Calculated properties

hydroxylated m-HfO$_2$(001) with 7.6 bridging OH/nm², band of the antisymmetric Hf-O stretch of OH bonded to two Hf (4 modes per cell) at the reacting site after the step O-H* + MoO2Cl2 → O-MoO2Cl* + HCl, 1.1 nm² cell
functional: r2SCAN+rVV10
remark: such values missed their lab check in r2SCAN+rVV10; the product may have lower forms; less sure, as it couples to atoms that were held
harmonic freq. (intensity-weighted avg.): 519 cm^-1
harmonic wavenumber after deuteration (H → D): 507 cm^-1

β-Si$_3$N$_4$(0001) (NH$_2$: 6.0 nm⁻², NH: 6.0 nm⁻²), band of the rock of NH2 bonded to Si (one mode per cell) at the reacting site after the step N-HfCl3* + N2H4 → N-HfCl2(NHNH2)* + HCl (earlier: HfCl4 binds at N-H and loses Cl as HCl), 1.5 nm² cell
functional: DFT (PBEsol)
remark: such values missed their lab check in r2SCAN+rVV10; the product may have lower forms; less sure, as it couples to atoms that were held
ν̃_harm: 829 cm^-1

wurtzite GaN, phosphorus at the nitrogen position paired with boron at the gallium position, charge 0, Cs symmetry, local vibrational mode: the 3rd highest of 7, mostly of atoms other than the defect's B, in a phonon gap
functional: RPBE at r2SCAN's lattice
remark: its lab check passed, but had no case like this
ν$_{harm}$: 460 cm^-1

(101) surface of α-cristobalite SiO$_2$ with 4.9 Q³ silanols/nm², band of the bend of OH bonded to Mo (mixed with the torsion of OH bonded to Mo; the lower in wavenumber of 2 such; one mode per cell) at the reacting site after the step O-MoCl3(OH)* + H2O → O-MoCl2(OH)2* + HCl (earlier: MoCl5 binds at O-H and loses Cl as HCl, then H2O replaces the grafted group's Cl with OH, releasing HCl), 1.6 nm² cell
functional: r2SCAN+rVV10
remark: such values missed their lab check in r2SCAN+rVV10; the product may have lower forms
ν̃_harm: 751 cm^-1
harmonic wavenumber after deuteration (H → D): 556 cm^-1

Ru(0001), with a quarter layer of O in hcp hollows (2×2), band of the rock of CH3 bonded to C (mixed with the wag of CH2 bonded to C and Zn; the 2nd highest in wavenumber of 4 such; 2 modes per cell) at the reacting site after the step ZnEt2 → ZnEt* + Et*, 1.0 nm² cell
functional: r2SCAN+rVV10
remark: such values missed their lab check in r2SCAN+rVV10; the product may have lower forms
harmonic freq. (intensity-weighted avg.): 1160 cm^-1
harmonic wavenumber after deuteration (H → D): 949 cm^-1

Si(100)-(2×1), with one H on each dimer atom, band of the antisymmetric Hf-O stretch of O bonded to C and Hf (mixed with the O-C stretch of CH3 bonded to O; one mode per cell) at the reacting site after the step Si-H* + Hf(OMe)4 → Si-Hf(OMe)3* + MeOH, 1.2 nm² cell
functional: DFT (PBEsol)
remark: the product may have lower forms
ν̃_harm: 501 cm^-1

rhombohedral LaAlO3 [R-3c], Sr on La's site next to interstitial H, charge 0, C1 symmetry, local vibrational mode: the 2nd highest of 3, a bend or wag of H across its bond to O
functional: PBEsol at r2SCAN's lattice
ν$_{harm}$: 1156 cm^-1

clean amorphous InGaZnO$_4$ surface, band of the Al-C stretch of CH3 bonded to Al (mixed with the motion of the slab's own bonds; one mode per cell) at the reacting site after the step AlMe2* → AlMe* + Me* (earlier: AlMe3 monomer dissociates at its bond to Me), 1.2 nm² cell
functional: rev-vdW-DF2
remark: such values missed their lab check in r2SCAN+rVV10; one small patch, and a learned potential made the glass; the product may have lower forms
ν̃_harm: 625 cm^-1

Ir(111) surface with a (2×2) overlayer of O in fcc hollows at 0.25 ML coverage, band of the symmetric C-H stretch of CH2 bonded to C and Ir (one mode per cell) at the reacting site after the step Pt(MeCp)Me3 → C9H15Pt* + H* (Pt(MeCp)Me3 dissociates at a C-H bond of the ring's methyl), 1.0 nm² cell
functional: r2SCAN+rVV10
remark: such values missed their lab check in r2SCAN+rVV10; the product may have lower forms
ν̃_harm: 3041 cm^-1
Morse estimate of the anharmonic vibrational wave number: 2908 cm^-1
harmonic wavenumber after deuteration (H → D): 2208 cm^-1

bare molybdenum (110) substrate, band of the bend of CH bonded to two C and two Mo (mixed with the C-C stretch of CH bonded to two C and two Mo; the 3rd highest in wavenumber of 7 such; 2 modes per cell) at the reacting site after the step RuCp2 → Ru(C5H5)* + C5H5*, 1.1 nm² cell
functional: DFT (PBEsol)
remark: such values missed their lab check in r2SCAN+rVV10; the product may have lower forms
harmonic freq. (intensity-weighted avg.): 1190 cm^-1

zinc blende InP [F$\bar{4}$3m], antisite phosphorus on the indium sublattice paired with magnesium at the indium position, charge -1, C1 symmetry, local vibrational mode: the 3rd highest of 14 found about its light atoms
functional: PBEsol at r2SCAN's lattice
remark: further local modes may be missing
harmonic wavenumber for a supercell of 64 lattice sites with single-k-point sampling: 363 cm^-1

4H-SiC, oxygen interstitial paired with the carbon self-interstitial, 4H polytype, charge -1, Cs symmetry, local vibrational mode: the 2nd highest of 5 found about its light atoms
functional: RPBE at r2SCAN's lattice
ν$_{harm}$: 1042 cm^-1